The etch step (*NH)(*O)Si(OH)2 + H2O(g) → (*NH)Si(OH)3 + *OH (H2O breaking the Si-O back bond, with a neighbouring group of the surface as the proton's relay; once the site has reacted with 1 H2O) on amorphous Si2N2O with 1.7 NH2, 3.4 OH and 3.4 NH per nm² (at the Si that starts bonded to O at 1.62, O at 1.63, O at 1.66 and N at 1.71 Å, whose 1.66 Å bond breaks, 1.18 nm² cell) was studied in r2SCAN+rVV10 (remark: one patch of a glass that a learned potential made; one site of one small amorphous model; the surface is metastable, as it has a lower form), where its highest occupied level of the slab (before the step, relative to vacuum) equals -5.32 eV and its lowest unoccupied level of the slab (before the step, relative to vacuum) equals -0.92 eV. Within r2SCAN+rVV10, the etch step SF4(g) → 3 F (each on 1 Si) + SF (on 1 N), with the surface's Si-N parted, and Si-N and Si-N formed (SF4 breaking its S-F bond) on pristine (0001) facet of β-phase Si3N4 (supercell cross-section 1.50 nm²) (remark: the surface is metastable, as it has a lower form) is found to have a highest occupied level of the slab (before the step, relative to vacuum) of -6.21 eV, a lowest unoccupied level of the slab (before the step, relative to vacuum) of -3.34 eV and a change in the cell's outward dipole (with the products adsorbed, from the surface before the step) of 0.03 e Å. Within r2SCAN+rVV10, the reaction Si-H* + Al(OiPr)3 → Si-Al(OiPr)2* + iPrOH (ligand exchange on a hydrogen-ended surface) on (2×1) dimer reconstruction of silicon (100) bearing one chemisorbed hydrogen atom on each dimer atom (slab area 1.18 nm² per cell) (remark: its k-points omit Γ, so the gap may be too wide) is found to have a highest occupied level of the slab (before the step, relative to vacuum) of -5.25 eV, a lowest unoccupied level of the slab (before the step, relative to vacuum) of -3.56 eV, a highest occupied level of the slab (after the step, with any gaseous product gone, relative to vacuum) of -5.05 eV and a lowest unoccupied level of the slab (after the step, with any gaseous product gone, relative to vacuum) of -3.35 eV. The reaction O-Ti(OEt)3* + H2O → O-Ti(OH)(OEt)2* + EtOH (co-reactant's ligand exchange; following O-H* + Ti(OEt)4 → O-Ti(OEt)3* + EtOH; the grafted Ti is bonded to one O of the surface) on (101) face of α-cristobalite (SiO2) bearing 4.9 single silanols (≡Si–OH) per square nanometre (slab area 1.63 nm² per cell) was studied in r2SCAN+rVV10, where its highest occupied level of the slab (before the step, relative to vacuum) equals -6.82 eV, its lowest unoccupied level of the slab (before the step, relative to vacuum) equals -2.28 eV and its change in the cell's outward dipole (at the transition state, from the surface before the step) equals -0.06 e Å.